rev-vdW-DF2 run on tetragonal FeBe3 in P4/mmm, no. 123, uniaxial strain ∥ [110]: -0.8% (remark: not the ground state) finished: theoretical bandgap = 0.0 eV
rVV10 run on orthorhombic AgHSe in Aem2, no. 39 finished: volume per atom = 21 Å^3/atom
HSE06+D3 run on trigonal Bi4Sb2S3 in P-3m1, no. 164, (0001) biaxial strain, ε = +0.75% finished: volume per atom = 29 Å^3/atom
rVV10 run on trigonal Ge2S2SeTe in P3m1, no. 156 finished: K0 = 38 GPa